4H-silicon carbide, Cl_C-As_Si, hk configuration, Si(h) and C(k) sites, total magnetic moment 1 μ_B for q = +3 and 0 μ_B for q = +2
functional: DFT (r2SCAN)
remark: the pair isn't bound at some charges; such barriers missed their lab check, and real ones can be far lower
classical hole-capture energy barrier from the crossing of the configuration-coordinate curves, initial charge +2: 0.00 eV
Marcus barrier height for hole trapping at the defect with charge +2: 0.00 eV

ferroelectric orthorhombic hafnia, Sc_Hf defect, M_tot = 2 μ_B at q = +1, M_tot = 1 μ_B at q = 0
functional: HISS
remark: the same atoms are lower as another defect; such barriers missed their lab check, and real ones can be far lower
classical hole-capture energy barrier from the crossing of the configuration-coordinate curves, initial charge 0: 0.02 eV
Marcus barrier height for hole trapping at the defect with charge 0: 0.02 eV

α-aluminum oxide, As_O defect, M_tot = 0 μ_B at q = +5, M_tot = 1 μ_B at q = +4
functional: HISS
remark: it has rearranged away from the named sites; an unsure charge correction; such barriers missed their lab check, and real ones can be far lower
classical hole-capture energy barrier from the crossing of the configuration-coordinate curves, initial charge +4: 0.41 eV
Marcus barrier height for hole trapping at the defect with charge +4: 0.36 eV

rutile titanium dioxide, Re_Ti defect, M_tot = 3 μ_B at q = 0, M_tot = 4 μ_B at q = -1
functional: hybrid DFT (HSE06)
remark: the spin is unsure; depends on the cell's size; from an extrapolated curve; such barriers missed their lab check, and real ones can be far lower
E_b,n (classical, CC diagram, q = 0 before capture): 0.08 eV
Marcus barrier for conduction-band electron capture by the 0 charge state: 0.08 eV

HZO (No. 7), H_i-C_O, O site, CN = 2 Hf + 2 Zr, ⟨d⟩ = 2.19 Å, M = 1 μB (q = -2) and 0 μB (q = -3), metastable geometry for q = -2
functional: DD-r2SCAN
remark: one charge is never the lowest (negative U); the host also self-traps holes; from an extrapolated curve; such barriers missed their lab check, and real ones can be far lower
classical hole-capture energy barrier from the crossing of the configuration-coordinate curves, initial charge -3: 1.83 eV